Calculated properties

With r2SCAN+rVV10, we obtain for PaOI (C2/m) a site-resolved magnetic moment (Pa) of 0.68 Bohr magnetons and a site-resolved magnetic moment (O) of -0.03 Bohr magnetons.
With r2SCAN, we obtain for IrRb$_{2}$Cs$_{3}$O$_{6}$ (C2/m) a site-resolved magnetic moment (Ir) of 0.77 Bohr magnetons.